Computed values

When Si₂CN₄ (Aea2, no. 41) (uniaxial strain ε = -2.4% along [100]) is calculated with PBEsol, the strain-induced change in total energy is 3.175 meV atom⁻¹ and the uniaxial tensile stress (negative in compression) is -3.130 GPa.
When SiO2 (I-42d) (+1% uniaxial strain along [110]) is calculated with PBEsol, the strain-induced change in total energy is 0.225 meV atom⁻¹ and the uniaxial tensile stress (negative in compression) is 0.476 GPa.
We ran LDA on magnesium oxide (MgO) (uniaxial strain ε = +2% along [001]) and found that its strain-induced change in total energy is 2.901 meV atom⁻¹ and its uniaxial tensile stress (negative in compression) is 4.984 GPa.
When indium gallium aluminum nitride (InGa₃AlN₅) (R3m, no. 160) (ε_biax = +0.8% in the (0001) plane) is calculated with r2SCAN, the strain-induced change in total energy is 1.910 meV atom⁻¹ and the average in-plane normal stress (+ tensile, − compressive) is 3.151 GPa.